Simulation summary

regular Hf atom (as a self-trapping site) near the interface of HfO2/SiO2 on Si(110), 0.5 Å deep in a-SiO2 beyond interface no. 3 (second interface of SiO2 with HfO2), site bound to 5 O by DFT-HSE06 (remark: one site in one model; shallow levels aren't counted) → thermodynamically stable charge state across the entire band gap of Si 0.00 e
(111) face of bare aluminum, ordered monolayer of the phosphonic acid C11H25O4P (R-PO(OH)2 → RPO3H* + ½ H2, R = 11-hydroxyundecyl) by r2SCAN+rVV10 on rev-vdW-DF2 geometries (remark: this kind of calculation missed its lab check) → grafting density giving the lowest per-molecule energy (of 3.63, 4.15 and 4.84) 4.15 molecules/nm²